defect complex of Sn_Zn and H near the interface of amorphous Al2O3 on amorphous InGaZn4O7, within non-crystalline InGaZn4O7, 2.3 Å from interface no. 1 by HSE (remark: one site in one model; this method missed its lab check) => a_iso (119Sn, atom with the most spin, q = +2) -13278.0 MHz